Computed values

ErSbO₄ (space group P1̄); r2SCAN meta-GGA (remark: 4f moments left out); net spin moment: 0.00 μB per atom
Na6MgO4 (space group P63mc), (10-10) surface; r²SCAN+rVV10; ionization energy: 3.03 eV
Ca3Ga3Al (space group C2/m); r2SCAN meta-GGA; mean energy for a set of vacant lattice sites: 1.34 eV
Ti₈N₈H (space group F4̄3m), NM calculation; r2SCAN meta-GGA; crystal density: 5.33 g/cm3; cohesive energy per atom: 6.27 eV/atom; N(E_F): 0.414 per eV per atom
Ti₄NbN₄ (space group I4/m), compare: mixture; BEEF-vdW; BEEF-vdW formation energy: -1.447 eV/atom; BEEF-vdW ensemble spread in E_form: 0.200 eV/atom; spread of ΔE = E − E(competing-phase mixture): 3 meV per atom; share of ensemble functionals that energetically favor it over the mixture of competing phases: 0.00 %
layered perovskite Sr₂Nb₂O₇ (space group Cmc2₁), neutral oxygen vacancy defect (VO), O-rich conditions; r2SCAN meta-GGA; E_form: 5.82 eV
orthorhombic BiTaO₄, tantalum-site zirconium (ZrTa); the study of a defect (r²SCAN, against HSE06's band edges); E_f(defect) at E_F = (E_V + E_C)/2 for the most favorable chemical potentials: 0.18 eV
La6Sn3N2 (space group I4/mmm); HSE06 hybrid DFT; calculated E_gap: 0.00 eV
PbS (space group Cmcm); HSE06+D3; net spin moment: 0.00 μB per atom
Mg2SnSe4 (space group Pnma); HSE06 hybrid DFT; calculated minimum direct band gap: 2.36 eV
TbSnGe (space group Cmcm), (010) facet; r2SCAN meta-GGA; E_ad (intact H₂, r2SCAN): -0.16 eV
Ir4Al (space group I4/m); r2SCAN meta-GGA; net spin moment: 0.00 μB per atom
Si₁₅AsF₆₄ (space group P4̄3m), (111) facet; r²SCAN+rVV10; E_surf: 0.12 J/m²
Ti2Ge3Si (space group Pmma); GGA-PBEsol; net spin moment: 0.00 μB per atom
TlLuTe₂ (space group R3̄m); r2SCAN meta-GGA; crystal density: 7.79 g/cm3; formation energy with respect to competing phases: -54 meV per atom; cohesive energy per atom: 3.91 eV/atom; vs expt.: density 7.73 g/cm³ (α-NaFeO2 type, X-ray density)
Ba3V2S8 (space group R-3m); DD-r²SCANH with spin-orbit coupling; calculated E_gap: 2.43 eV
Cu₂GaBO₄ (space group I4̄); r2SCAN meta-GGA; net spin moment: 0.00 μB per atom
RuSn (space group Pm3̄m); r2SCAN meta-GGA; net spin moment: 0.00 μB per atom
LaSb3Se6 (space group P21/m); r²SCAN+rVV10; calculated minimum direct band gap: 0.95 eV
YHfN₂ (space group I4₁/amd); r2SCAN meta-GGA; incompressibility: 223 GPa
C₆H₈N₄S (space group C2/c), (100) facet; r²SCAN+rVV10; E_surf: 0.15 J/m²
Ag₁₆Mg₇HgO₃₂ (space group I4̄), NM calculation; r2SCAN meta-GGA; crystal density: 6.66 g/cm3; cohesive energy per atom: 3.42 eV/atom
Ta16C8SbAs7 (space group P-6m2); GGA-PBEsol; crystal density: 13.36 g/cm3; formation energy with respect to competing phases: 30 meV per atom; N(E_F): 0.35 per eV per atom
LiIrZn₂ (space group Fm3̄m), neutral lithium vacancy defect (VLi); r2SCAN meta-GGA; total magnetic moment change ΔM upon vacancy formation: 0.00 μB
HfTa₃Ga₂ (space group Fmm2); r2SCAN meta-GGA; crystal density: 13.75 g/cm3; formation energy with respect to competing phases: 20 meV per atom; N(E_F): 0.51 per eV per atom
CuCd₆ (space group Cmcm); r2SCAN meta-GGA; shear elastic modulus: 19 GPa; Young's modulus E: 52 GPa
BaMg₈Zn₁₅S₂₄ (space group P1); r²SCANh; calculated E_gap: 3.74 eV
wolframite-type NaScW₂O₈, NM calculation; r2SCAN meta-GGA; calculated E_gap: 3.86 eV
InSbO₄ (space group P2/c); r2SCAN meta-GGA; shear elastic modulus: 79 GPa; Young's modulus E: 207 GPa
Ba₂SnS₄ (space group P2₁/c); r²SCAN+rVV10; formation energy per atom: -1.71 eV/atom
Ni4TiGeO8 (space group F-43m); r²SCAN+U; V/N: 10.2 A^3/atom
orthorhombic LaInO₃, start: r²SCAN; G0W0@r²SCAN; smallest direct quasiparticle gap from G0W0 on top of r2SCAN: 4.70 eV; direct QP gap minus fundamental QP gap (G_0W_0 from r2SCAN): 0.00 eV